First-principles data

Ru<sub>3</sub>Mg<sub>2</sub>La<sub>5</sub> (space group I2<sub>1</sub>3), 99Ru Mössbauer spectroscopy by r²SCAN => isomeric shift of ruthenium referred to Ru metal 0.09 mm/s, quadrupole coupling eQV_zz at the Ru site -1.10 mm/s, Ru-site V<sub>zz</sub> -14.1 ×10²¹ V/m², EFG asymmetry parameter η at the Ru site 0.51
AcCuPuO6 (space group C2) by r2SCAN+U => minimum plutonium–oxygen bond distance d<sub>min</sub> 1.94 Å, minimum copper–oxygen bond distance d<sub>min</sub> 1.95 Å, minimum actinium–oxygen bond distance d<sub>min</sub> 2.47 Å
C10H11CoNO8 (space group P21) by r2SCAN+rVV10 shifted to the HSE06 gap => long-wavelength limit of the optical refractive index n<sub>∞</sub> 1.73, optical dielectric constant 3.00, real part of the complex refractive index at 589 nm 1.77, birefringence Δn at long wavelengths 0.150, birefringence at 589 nm 0.170, Abbe number 28
rubidium hydrogen selenate (RbHSeO<sub>4</sub>) (space group P2<sub>1</sub>2<sub>1</sub>2<sub>1</sub>) by r²SCAN => conduction-band density-of-states effective mass 0.64 m₀, conduction band effective density of states N<sub>c</sub> at 300 K 1.3e+19 per cm³, E<sub>CB2</sub> − E<sub>CB1</sub> 0.52 eV, hole density-of-states effective mass 33 m₀, effective density of states in the valence band at 300 K 4.7e+21 per cm³, energy separation between the two highest valence bands 0.00 eV
CaSrCs<sub>2</sub>Br<sub>6</sub> (space group Fm-3m) by r2SCAN+rVV10 => electron effective mass 0.36 m₀
Er3Ir3Ga8 (space group Immm) by r²SCAN => density of electronic states at ε<sub>F</sub> 0.42 per eV per atom
MgAs2O6 (space group P-31m) by r²SCAN => energy separation between the two highest valence bands 0.07 eV
PtFe<sub>4</sub>Hf<sub>5</sub> (space group P4/mmm) by r²SCAN => largest sphere-integrated spin magnetic moment 1.36 μB
C<sub>24</sub>H<sub>18</sub>Cl<sub>2</sub>N<sub>2</sub>PdS<sub>2</sub> (space group P-1) by r2SCAN+rVV10 => mean atomic volume 11 Å^3/atom
C15 Al<sub>2</sub>Ho by r²SCAN => volume-specific absorption cross-section σ<sub>abs</sub>/V of a small sphere in H₂O (400–700 nm) 12 μm²/μm³, volume-specific absorption cross-section σ<sub>abs</sub>/V of a small sphere in H₂O (700–1350 nm) 4.0 μm²/μm³
Al<sub>2</sub>BaGe<sub>2</sub> (space group I4/mmm) by r²SCAN => ΔE<sub>f</sub> -0.4 eV per atom
NaCaSiO<sub>4</sub>H (space group P2<sub>1</sub>) by r2SCAN shifted to the HSE06 gap => refractive index (589 nm, 31° from c) 1.60, n (E ∥ b, λ = 589 nm) 1.61, refractive index at 589 nm in a direction 58° from the a axis 1.64
Rb<sub>3</sub>AsCl<sub>6</sub> (space group P2<sub>1</sub>/c) by HSE06 => calculated bandgap 4.4 eV
CrInF<sub>3</sub> (space group C2/m) by r2SCAN+U+rVV10 => In-site V<sub>zz</sub> 11.6 ×10²¹ V/m², EFG asymmetry parameter η at the In site 0.40, In quadrupolar coupling magnitude 216 MHz, highest In NQR frequency 35.5 MHz, Cr-site V<sub>zz</sub> -6.96 ×10²¹ V/m², EFG asymmetry parameter η at the Cr site 0.62
AlMgLa<sub>14</sub> (space group P4/mmm) by r²SCAN => Al quadrupolar coupling magnitude 0.840 MHz, highest Al NQR frequency 0.252 MHz
PtSr<sub>2</sub>Ge<sub>2</sub> (space group C2/m) by r²SCAN => ρλ figure of merit along the worst transport axis 59.1 ×10⁻¹⁶ Ω m²